La3SbN2 (Pmmn)
functional: GW (G0W0@HSE06)
calculated band gap E$_g$: 0.4 eV

ZnMnCrS$_4$ (Imma)
functional: HSE06
calculated band gap E$_g$: 0.0 eV

Y$_6$SbAs$_3$P$_2$ (C2/m)
functional: HSE06
calculated band gap E$_g$: 0.0 eV

Mg$_4$Zn$_2$Al (R$\bar{3}$m)
functional: r²SCAN
calculated band gap E$_g$: 0.0 eV

cesium dihydrogen phosphate (CsH$_2$PO$_4$) (P2$_1$/m)
functional: r²SCAN
calculated band gap E$_g$: 6.0 eV

C$_{16}$H$_{19}$OP (Pc)
functional: HSE06
calculated band gap E$_g$: 5.0 eV

MnAmO$_3$ (Pnma)
functional: HSE06
calculated band gap E$_g$: 1.7 eV

Sr2Pt4ZnSi3 (P-4m2)
functional: r²SCAN
calculated band gap E$_g$: 0.0 eV

K$_3$AsSe$_3$ (P2$_1$3)
functional: HSE06
calculated band gap E$_g$: 3.0 eV

BiRuO$_4$ (C2/c)
functional: HSE06
calculated band gap E$_g$: 1.2 eV

Pd-Al-Bi compound Pd8AlBi2 (#12)
functional: r²SCAN
calculated band gap E$_g$: 0.0 eV

AgHfSi$_2$O$_7$ (C2)
functional: r²SCAN
calculated band gap E$_g$: 0.8 eV